First-principles data

- ordered Mg₀.₅Zn₀.₅Se in P3m1, uniaxial strain ∥ [11-20]: +2.25%, transverse dimensions constant: DFT (PBE) reciprocal of the direction-averaged inverse hole effective mass 0.348 mₑ, strain energy 2.835 meV per atom, applied uniaxial stress (σ > 0 for tension) 1.665 GPa
- ordered Ge₁.₅Si₁.₅N₄ in Cc, (001) in-plane biaxial strain of +2.4%, no out-of-plane cell relaxation: DFT-LDA (remark: doubtful) reciprocal of the direction-averaged inverse hole effective mass 1.319 mₑ
- ordered Cd₀.₇₅Zn₀.₂₅Se in P3m1, applied [11-20]–[1-100] shear of +4.5%: GLLB-SC reciprocal of the direction-averaged inverse hole effective mass 0.285 mₑ
- Ga₄HfGeSi₂O₁₄ in Cm: rSCAN (remark: doubtful) reciprocal of the direction-averaged inverse hole effective mass 2.007 mₑ
- In2Ga3P2As3 in Imm2, at 4 GPa: r2SCAN meta-GGA reciprocal of the direction-averaged inverse hole effective mass 0.167 mₑ
- ordered CdI₁.₅Cl₀.₅ in R-3m, biaxial ε_∥ = +1.6%, (0001) plane: r2SCAN+D3(BJ) reciprocal of the direction-averaged inverse hole effective mass 0.681 mₑ
- ZnHfO₃ in Cm: DFT (PBE) reciprocal of the direction-averaged inverse hole effective mass 1.152 mₑ
- MgZnSiGeO₆ in R3, biaxial ε_∥ = -1.5%, (0001) plane: DFT (PBE) (remark: doubtful) reciprocal of the direction-averaged inverse hole effective mass 2.966 mₑ
- KLiO₈I₂ in R-3m, under an applied pressure of 7.5 GPa: DFT (PBE) (remark: doubtful) reciprocal of the direction-averaged inverse hole effective mass 1.746 mₑ
- chalcopyrite MgSnP₂: DFT (PBE) reciprocal of the direction-averaged inverse hole effective mass 0.254 mₑ
- WSSe in P-3m1, +2% biaxial strain in the (0001) plane: GFN1-xTB (tight binding) reciprocal of the direction-averaged inverse hole effective mass 0.688 mₑ, strain energy 9.438 meV per atom, mean in-plane normal stress in the tension-positive convention 4.079 GPa
- As, sheet: revTPSS reciprocal of the direction-averaged inverse hole effective mass 0.105 mₑ
- Pb₂ZrSnO₆ in P4mm, under uniaxial strain of -2.4% in the [001] direction: DFT (PBE) reciprocal of the direction-averaged inverse hole effective mass 0.680 mₑ
- YTaBr2Cl6 in P1, +1% uniaxial strain along [001]: DFT (PBE) (remark: doubtful) reciprocal of the direction-averaged inverse hole effective mass 2.437 mₑ
- Cs₂YAgCl₆ in Fm-3m, biaxial ε_∥ = -1%, (001) plane: DFT (PBEsol) reciprocal of the direction-averaged inverse hole effective mass 0.805 mₑ, strain energy 1.029 meV per atom, mean in-plane normal stress in the tension-positive convention -0.514 GPa
- ordered Hf₀.₇₅Zr₀.₂₅O₂ in P-4m2, biaxial ε_∥ = -3%, (001) plane: mBJ (remark: doubtful) reciprocal of the direction-averaged inverse hole effective mass 1.496 mₑ
- Mg4SSeTe2 in Cm: r2SCAN+D4 reciprocal of the direction-averaged inverse hole effective mass 0.626 mₑ
- ordered MgS₀.₈Se₀.₂ in Imm2: DFT-LDA reciprocal of the direction-averaged inverse hole effective mass 0.839 mₑ
- Y₃Sc₂InN₆ in P3m1: WC reciprocal of the direction-averaged inverse hole effective mass 0.428 mₑ
- Cd4SeTe3 in Pmm2, -4.5% biaxial strain in the (100) plane, other dimensions held: r2SCAN meta-GGA reciprocal of the direction-averaged inverse hole effective mass 0.234 mₑ, mean in-plane normal stress in the tension-positive convention -5.261 GPa
- ordered GeS₀.₅Se₀.₅ in Pmn2₁, (010) in-plane biaxial strain of +2.4%, no out-of-plane cell relaxation: TASK (remark: doubtful) reciprocal of the direction-averaged inverse hole effective mass 0.445 mₑ
- Ge₇Si₅ in P3m1: r2SCAN meta-GGA reciprocal of the direction-averaged inverse hole effective mass 0.122 mₑ
- cubic lanthanum aluminium oxide, under uniaxial strain of -1% in the [110] direction: PBE+D4 (remark: doubtful) reciprocal of the direction-averaged inverse hole effective mass 0.861 mₑ
- HfZr₂SiO₈ in I-4, applied [001]–[100] shear of +3%: DFT (PBE) reciprocal of the direction-averaged inverse hole effective mass 2.343 mₑ, strain energy -0.229 meV per atom, τ -0.146 GPa